Simulation summary

compound  symmetry  case  theory  remark  result
Co₄FePtNi₁₂  P1̄  uniaxially strained by -1% along [100]  PBEsol  -  longest distance from Ni to its first shell of neighbours 2.605 Å; mean transverse strain 0.293 %
rutile vanadium dioxide  P4₂/mnm  uniaxially strained by -2.4% along [110]  vdW-DF-cx  -  density of states within about 0.2 eV of the Fermi level 0.515 states/eV per atom; spin polarisation near the Fermi level 96.33 %; largest spin moment on one atom 1.030 μB
Hf₃VRh₄  I4/mmm  at the lattice parameters of Nb₃VRh₄  HISS  -  calculated band gap 0.00 eV
Zn₇CuO₈  P4/mmm  under biaxial strain of +2% in the (110) plane  r2SCAN  -  density of states within about 0.4 eV of the Fermi level 0.076 states/eV per atom; spin polarisation near the Fermi level -79.63 %; largest spin moment on one atom 0.640 μB; energy relative to the unstrained cell 7.379 meV/atom; mean in-plane stress, positive in tension 6.021 GPa
CoAg4Cu3  P3m1  -0.75% biaxial strain in the (10-10) plane  PBEsol  -  volume 14.0 Å³ per atom
Zr₅Ta  P6̄2m  -  SevenNet-0 (machine-learned potential)  -  shear modulus (Hill average) 9.30 GPa; Young's modulus (Hill average) 27.09 GPa; elastic constant C11 114.0 GPa; elastic constant C12 95.16 GPa; elastic constant C13 102.0 GPa; elastic constant C33 111.4 GPa
Pt3CuGe6  R-3m  +2% uniaxial strain along [0001]  optB88-vdW  -  calculated band gap 0.00 eV
gold monosulfide  Fm3̄m  -  RPA@r2SCAN  -  formation energy 0.22 eV per atom
Pt₅Ni₄Co  P4/mmm  -  BEEF-vdW  doubtful: it includes the strain energy of another functional's geometry  formation energy -0.06 eV per atom
VMo5  Cmmm  -  HSE06  -  elastic Debye temperature 498.9 K
NiAg₂Sn₃  P3m1  -  MACE-MPA-0 (machine-learned potential)  -  formation energy 0.13 eV per atom
MgNi₄Ga₃  R3̄m  -  PET-OMat-S (machine-learned potential)  -  volume 12.7 Å³ per atom
Ag3TeO3F3  R3  on the lattice of Ag3SeO3F3  HSE06  -  calculated smallest direct gap 1.506 eV
Co₃Pb₂Al  I4/mmm  at the lattice parameters of Co₃Ga₂Al  PBEsol  -  magnetic moment 0.00 μB per atom
WAu₅  P6̄2m  -  MN12-L  -  density of states within about 0.2 eV of the Fermi level 0.580 states/eV per atom
P₂O₂Te  I4/mmm  -  PBEsol  -  density 5.356 g/cm³; mean distance to the nearest neighbour 2.230 Å; lattice constant a 3.483 Å; lattice constant c 11.33 Å; mean distance from the P site to its 4 nearest neighbours 2.025 Å
TaNiGa  Cmcm  -  r2SCAN  doubtful  energy relative to the F-43m structure 86.41 meV/atom
Ir2PtNi  I-4m2  -  optB88-vdW  -  mean Fermi velocity 3.362 10⁵ m/s
Pb5Te2I6  C2/m  -  r2SCAN+rVV10  -  hole mass (harmonic mean over directions) 1.198 m_e
InTaO4  Cmc21  -  BEEF-vdW  -  electron effective mass 0.50 electron masses
α-CdSO4  Pmn21  -  PBE0@PBE  -  calculated band gap 6.00 eV
CrOF₂  C2/c  -  r2SCAN  -  volume 11.3 Å³ per atom
Lu₂Rh₅B₄  Fmmm  -  SOGGA11  -  formation energy -0.77 eV per atom
Ti3Sn  Cmcm  at 8 GPa  r2SCAN  -  calculated band gap 0.00 eV
RuCo₄NiGa₂  R3̄m  -  OFR2  -  density of states within about 0.2 eV of the Fermi level 0.620 states/eV per atom; spin polarisation near the Fermi level -30.68 %; largest spin moment on one atom 1.500 μB
ordered AgNbSe₀.₅S₂.₅  Cm  -  SevenNet-0 (machine-learned potential)  -  formation energy -0.57 eV per atom
PbAgTeF  P4/nmm  -  PBEsol  -  calculated band gap 0.81 eV
Sr₂PbH₈  C2/m  -  PBEsol  -  calculated smallest direct gap 1.391 eV
Hf2PdNi3Al2  P3m1  -  r2SCAN  -  volume 14.8 Å³ per atom
Pt₃Cu₄Sn  C2/m  -  PBEsol  without LO-TO splitting  highest zone-center phonon 223 cm⁻¹
ordered CsI₁.₅Br₀.₅  C2/m  -  HSE06  -  calculated band gap 1.82 eV
TcPt₃O₆  Cmmm  -  HSE06  without LO-TO splitting  highest zone-center phonon 737 cm⁻¹